Computed values

AuCd3Sr4 [Pmm2]
functional: SCAN+rVV10
remark: doubtful: it includes the strain energy of another functional's geometry
ΔEf: -0.50 eV/atom

AlHfNiPd [P-3m1]
functional: optPBE-vdW
ΔEf: -0.72 eV/atom

Cu2Pd3Sr [P6/mmm]
functional: PET-OMat-S (machine-learned potential)
ΔEf: -0.39 eV/atom

CaCdLa [I4mm]
functional: vdW-DF-cx
ΔEf: -0.20 eV/atom

AuTa2 [Fmmm]
functional: HSE
remark: doubtful: it includes the strain energy of another functional's geometry
ΔEf: -0.11 eV/atom

Nb4MoGe3 [I4/mcm]
functional: PET-MAD-S 1.6 (machine-learned potential)
ΔEf: -0.50 eV/atom

BrGeH3 [Cmc21]
functional: DFT-LDA
ΔEf: -0.23 eV/atom

Br4CaSn [C2/m]
functional: r2SCAN+rVV10
ΔEf: -1.75 eV/atom